formula & space group & system & theory & remark & conduction-band effective mass [m₀] \\
\hline
Al6PAs4Sb & #156 & - & LDA & - & 0.39 \\
ordered Ga0.75Al0.25Sb0.75As0.25 & #8 & - & PBEsol+D3 & doubtful & 0.12 \\
Cs2Rb2OAt2 & #139 & - & r2SCAN+D3(BJ) & - & 0.31 \\
AgZnVSO3 & #1 & - & PBEsol & - & 1.54 \\
SrCa2N2 & P-3m1 & - & PBEsol & - & 0.26 \\
ordered ZnS0.8Te0.2 & #82 & - & r2SCAN & - & 0.17 \\
magnesium carbodiimide & #166 & P = 12 GPa & PBEsol & - & 0.95 \\
Lu4O4HF3 & #6 & - & PBEsol & doubtful & 1.36 \\
Cu2MgSiSe2Te2 & #5 & - & HISS+SOC & - & 0.18 \\
Rh3P3I4Cl2 & Cm & - & EV93 & - & 0.41 \\
Cs6OTe2 & P-3m1 & - & TASK & - & 0.49 \\
ordered AlP0.25As0.5Sb0.25 & #82 & - & PBEsol & doubtful & 0.28 \\
Ca2SiGeO6 & Fm-3m & - & WC & - & 0.31 \\
HfZrN2O & #107 & - & optB88-vdW+U & doubtful & 0.36 \\
Li2ScRhO4 & #10 & - & optB88-vdW & - & 1.17 \\
Lu3InS6 & R3 & - & r2SCAN+D3(BJ) & - & 0.78 \\
CsRbSF6 & #156 & - & OFR2 & - & 1.22 \\
InB3N4 & #8 & - & r2SCAN+rVV10 & - & 0.39 \\
Ba3Sr2N2S2 & #8 & - & r2SCAN+SOC & - & 0.37 \\
Rb2CaThSe4 & #10 & - & r2SCAN+rVV10 & - & 0.72 \\
Li5CuO4 & #12 & - & PBEsol+U & - & 1.06 \\
CaInAlSe4 & I-4 & - & mTASK & - & 1.01 \\
NaLi2AgI4 & I-42m & - & r2SCAN+D4 & - & 0.33 \\
LaHgPO & #129 & - & r2SCAN & - & 0.25 \\
gallium(III) arsenate & #82 & - & PBEsol & - & 0.52 \\
ZnTa2O6 & C2 & - & HSE06 & doubtful & 1.25 \\
Sr3STe2 & I4/mmm & - & SCAN+rVV10 & - & 0.36 \\
ordered Ga0.4Al0.6P0.8As0.2 & #44 & - & r2SCAN & doubtful & 0.37 \\
Ba4SrAu2O8 & #139 & - & PBEsol & - & 0.62 \\
CaAl2C2 & P-3m1 & - & LDA & - & 0.38 \\
ordered Rb0.5K0.5AuC2 & #115 & - & PBEsol & - & 0.29 \\
NaAg4Cl5 & I4/mmm & - & LDA & - & 0.27 \\